| formula | space group | functional | atomic volume [Å3/atom] |
|---|---|---|---|
| triclinic CoCs2NbS4 | P-1 | r2SCAN+rVV10 | 30.0 |